DFT results

GGA-PBEsol run on HfNb2TiC4 [R3m, #160] finished: density of states within about 0.2 eV of the Fermi level = 0.305 states/eV per atom
GGA-PBE run on MgTe [F-43m], at 3 GPa finished: density = 3.946 g/cm³, mean distance to the nearest neighbour = 2.748 Å, shortest distance from Mg to another atom = 2.748 Å; vs measured: MgTe (wurtzite, P63mc) at ambient pressure: density 3.85 g/cm³